Q: What does r2SCAN give for tetragonal CaRuNiSi2 (No. 119)?
A: The unit-cell parameter a is 3.973 Å, the length of lattice vector c is 10.07 Å, the theoretical density is 5.345 g/cc, the mean distance to the closest neighbouring atom is 2.487 Å and the smallest interatomic separation is 2.336 Å.

Q: What does r2SCAN give for the (001) face of tetragonal CrCuAl (No. 129) (t_film = 8.4 Å)?
A: The electron work function is 4.8 eV.

Q: What does PBEsol give for monoclinic Ca3Cu4Si2 (No. 12) (remark: without LO-TO splitting)?
A: The maximum zone-center phonon frequency (no LO-TO splitting) is 330 cm^-1.

Task: estimate the PBEsol result for Ta3Si2 (P4/mbm).
Answer: elastic stiffness coefficient c33 314.4 GPa, elastic stiffness coefficient c44 148.5 GPa, max. Γ phonon freq. (computed cell) 475.9 cm^-1, isotropic Poisson ratio (VRH) 0.271, longitudinal wave velocity of the polycrystalline aggregate 5.477 km s⁻¹ and transverse elastic wave velocity in the polycrystal 3.072 km s⁻¹

Task: estimate the MGGAC result for rhombohedral Mg2Hf2Pt3 (No. 166).
Answer: density of states within about 0.2 eV of the Fermi energy 0.387 states/eV per atom

Task: estimate the PBEsol result for hexagonal Pd2Sn3 (No. 194).
Answer: E_f -0.5 eV atom⁻¹

Q: What does r2SCAN+SOC give for tetragonal Ba4CaAg (No. 123) (remark: doubtful: it includes the strain energy of another functional's geometry)?
A: The E_f is -0.1 eV atom⁻¹.

Q: What does PBEsol give for the (11-20) surface of FePtPdNi (R3m) (4.0 Å film)?
A: The surface energy γ is 2.2 J/m2.

Q: What does HSE06+D3(BJ) give for monoclinic PtPdS4 (No. 12)?
A: The calculated energy gap is 1.1 eV.

Q: What does PET-MAD-S 1.6 (machine-learned potential) give for the (110) face of cubic CaYAuSn (No. 216) (t_film = 5.2 Å)?
A: The surface energy γ is 0.8 J/m2.

Task: estimate the HSE06 result for orthorhombic HfTi2GeO8 (No. 25).
Answer: calculated maximum gap around the Fermi energy 3.503 eV and calculated energy gap between occupied and unoccupied states 3.503 eV

Task: estimate the MACE-MPA-0 (machine-learned potential) result for neutral H in an interstitial position (H(i)) in monoclinic ZrTi2MoN2 (No. 10) (24-atom host supercell, chemical potentials taken from the elemental phases).
Answer: E_f -0.4 eV

Task: estimate the r2SCAN result for Sc2Rh4Cu2B (I4/mmm).
Answer: density of states within about 0.4 eV of the Fermi energy 0.334 states/eV per atom

Q: What does PBEsol give for Ba4SbS2 (Cmcm)?
A: The θD^el is 181.1 K.

Task: estimate the r2SCAN-L result for TaTi5Fe2 (P-4m2) (remark: doubtful: it includes the strain energy of another functional's geometry).
Answer: alloy formation enthalpy from the Pm-3n parent compounds Ta3Fe and Ti3Fe -5.441 meV per atom

Q: What does HSEsol give for the (100) face of tetragonal LaScPt2Zn (No. 119) (t_film = 8.1 Å)?
A: The calculated energy gap is 0.0 eV.